DFT results

When LaYV2O8 (I-4m2) (temperature: 50) is calculated with HSE06 hybrid DFT, the lattice thermal conductivity in its best direction at 50 K by the Boltzmann equation in HSE06 is 89.50 W/(m K), the mean lattice thermal conductivity with one isotope of each element at 50 K by the Boltzmann equation in HSE06 is 77.12 W/(m K), the share of the heat-carrying phonons' scattering that is by four-phonon collisions at 50 K by the Boltzmann equation in HSE06 is 0.8 %, the free path beyond which half of the heat is carried at 50 K by the Boltzmann equation in HSE06 is 728.2 nm, the lattice thermal conductivity along a at 50 K by the Boltzmann equation in HSE06 is 70.80 W/(m K) and the lattice thermal conductivity along b at 50 K by the Boltzmann equation in HSE06 is 70.80 W/(m K).